crystal	space group	method	remark	E_form [eV per atom]
Ca2Sc2O5	P4/mmm	HSE06	-	-3.23
TiMo2Ni	R-3m	optB88-vdW	doubtful: it includes the strain energy of another functional's geometry	0.20